r2SCAN gives LiScSeTe (space group R3m) a computed energy gap of 1.08 eV.